{"compound": "adsorbate-free α-quartz SiO2(0001) slab capped by siloxane linkages", "system": "reaction AlMe3 → AlMe2* + Me* (dissociative adsorption), 1.44 nm² cell", "method": "rev-vdW-DF2//r²SCAN+rVV10", "remark": "r2SCAN+rVV10 missed its lab check on barriers; another bond may react more easily; may be largely strain", "reverse barrier [eV]": 0.02}